MoC (P-6m2), chromium-for-molybdenum substitution (Cr(Mo)), chemical-potential range limited by precipitation of the pure elements or by vacancies forming spontaneously, without other compounds as competing phases / optB86b-vdW on r²SCAN geometries (remark: not checked against measurements) / heat of solution of bulk chromium at the Mo-rich limit: 0.66 eV / heat of solution of bulk chromium at the C-rich limit: 0.21 eV